First-principles data

- methylated amorphous SiO2 (a model of SiOCH), with 2.8 Si-CH3 and 1.4 OH per nm², reaction OH* + iPrOH → OiPr* + H2O (iPrOH = isopropanol), 1.45 nm² cell, gas at 10 Pa: transition-state theory on HSE06-D3(BJ)//r2SCAN+rVV10 (remark: r2SCAN+rVV10 missed its lab check on sticking probabilities; one patch of a glass that a learned potential made; the slab may have a lower form) log10 of the net rate per site in s⁻¹ at 150 °C, for this reaction in the absence of competing ones -8.2, log10 of the net rate per site in s⁻¹ at 250 °C, for this reaction in the absence of competing ones -6.9, log10 of the net rate per site in s⁻¹ at 350 °C, for this reaction in the absence of competing ones -6.0, log10 of the net rate per site in s⁻¹ at 450 °C, for this reaction in the absence of competing ones -5.3
- non-crystalline Al2O3 with 7.2 surface OH groups per square nanometer, reaction C3H4F3S* + H* → CF3C2H4SH at a full inhibitor layer of CF3C2H4SH (bound by CF3C2H4SH + OH* → C3H4SF3* + H2O; 2.7 per nm²), surface cell area 1.11 nm²: transition-state theory on HSE06-D3(BJ)//r2SCAN+rVV10 (remark: r2SCAN+rVV10 missed its lab check on layers' densities and losses; one patch of a glass that a learned potential made; the loss may only thin the layer; the slab has a lower form) log10 of the net rate per site in s⁻¹ at 150 °C, for this reaction in the absence of competing ones 6.6, log10 of the net rate per site in s⁻¹ at 250 °C, for this reaction in the absence of competing ones 8.9, log10 of the net rate per site in s⁻¹ at 350 °C, for this reaction in the absence of competing ones 10.4, log10 of the net rate per site in s⁻¹ at 450 °C, for this reaction in the absence of competing ones 11.3
- clean Ru(0001), reaction [C4H10O3P]H* + Ru(EtCp)2 → [C4H10O3P]Ru(EtCp)* + EtCpH (Ru(EtCp)2 = bis(ethylcyclopentadienyl)ruthenium) at a full inhibitor layer of butylphosphonic acid (bound by BuPO3H2 → PC4H10O3* + ½ H2; 5.7 per nm²), at a gas pressure of 10 Pa, in a 1.57 nm² simulation cell: transition-state theory on r2SCAN+rVV10 (remark: not checked against measurements; from a constrained structure, not a true saddle; the final products' energy is unknown; the reference layer relaxed to a lower form; with estimated vibrations) log10 of the net rate per site in s⁻¹ at 150 °C, for this reaction in the absence of competing ones -80.8, log10 of the net rate per site in s⁻¹ at 250 °C, for this reaction in the absence of competing ones -65.7, log10 of the net rate per site in s⁻¹ at 350 °C, for this reaction in the absence of competing ones -55.4
- bare TiN(100), reaction [CH3O]* + Ru(EtCp)2 → EtCp* + [CH3O]Ru(EtCp)* (Ru(EtCp)2 = bis(ethylcyclopentadienyl)ruthenium) at a full inhibitor layer of trimethoxy(phenyl)silane (bound by SiPh(OMe)3 → SiC8H11O2* + CH3O*; 1.1 per nm²), less one molecule per cell,, 1.78 nm² cell, gas at 10 Pa: transition-state theory on rev-vdW-DF2//r2SCAN+rVV10 (remark: not checked against measurements; an unconfirmed saddle; its electronic state is in doubt; the product can fall back, so it assumes a further step that takes 1 s; the separated products may be too high; with estimated vibrations) log10 of the net rate per site in s⁻¹ at 150 °C, for this reaction in the absence of competing ones -21.5, log10 of the net rate per site in s⁻¹ at 250 °C, for this reaction in the absence of competing ones -20.0, log10 of the net rate per site in s⁻¹ at 350 °C, for this reaction in the absence of competing ones -19.1